{"compound": "amorphous InGaZnO4 (cooled at 3 K/ps)", "system": "Zn atom (bonded to 4 O; 2.89 Å from the defect) at an O vacancy with one H 2.9 Å away (charge -1; as H on metal; the missing O was bonded to 3 In; the metals nearest to the vacant site are In at 1.9 Å, In at 1.9 Å, In at 2.0 Å, Zn at 2.9 Å and Ga at 3.5 Å)", "method": "r2SCAN", "remark": "not checked against measurements; a learned potential made the glass; metals trap two of the electrons, and in HSE06 such forms are almost never as stable as charge +1; includes a lasting rearrangement of the glass; without the cell's charged background, about 0.2 eV higher per unit of positive charge; with the core hole its sign may differ", "ΔEB(Zn 1s, initial state) with respect to the pristine-film Zn average [eV]": -0.44, "Zn 1s BE shift (initial state only, same atom, defective minus pristine) [eV]": 0.19}
{"compound": "Ga-Zn-O in the amorphous phase (Ga:Zn at. ratio 1:5)", "system": "Zn atom (bonded to 4 O; 2.60 Å from the defect) at interstitial H (charge +1; as a hydroxyl; nearest metals Zn at 2.4 Å, Ga at 2.5 Å, Zn at 2.6 Å, Zn at 2.6 Å and Zn at 2.8 Å)", "method": "r2SCAN", "remark": "not checked against measurements; a learned potential made the glass; includes a lasting rearrangement of the glass; without the cell's charged background, about 0.2 eV higher per unit of positive charge; with the core hole its sign may differ", "ΔEB(Zn 1s, initial state) with respect to the pristine-film Zn average [eV]": -0.27, "Zn 1s BE shift (initial state only, same atom, defective minus pristine) [eV]": -0.04}